a free-standing (001) film of 6 cation layers cut from polar orthorhombic (Pca21) Hf0.5Zr0.5O2, polar axis c, Hf and Zr in alternate planes, with 2 NH3 taken up on each face per 26 Å² cell, faces named by its polarization as cut | r²SCAN on r²SCAN+rVV10 geometries (remark: not checked against measurements; the film left that phase as it relaxed, and what it became depends on the search) | slab energy in excess of the bulk crystal and free NH<sub>3</sub> at 0 K, divided by the total area of both surfaces 0.506 J/m2 | energy with respect to the bulk monoclinic (P21/c) phase and isolated NH<sub>3</sub> at 0 K 194.5 meV per cation
free-standing (001) slab of polar orthorhombic (Pca21) HfO<sub>2</sub> with 6 cation layers, polar axis c, with 1 H2O taken up on each face per 26 Å² cell, faces named by its polarization as cut | LDA on r²SCAN+rVV10 geometries (remark: not checked against measurements; the film left that phase as it relaxed, and what it became depends on the search) | slab energy in excess of the bulk crystal and free H<sub>2</sub>O at 0 K, divided by the total area of both surfaces 0.414 J/m2 | energy with respect to the bulk monoclinic (P21/c) phase and isolated H<sub>2</sub>O at 0 K 161.3 meV per cation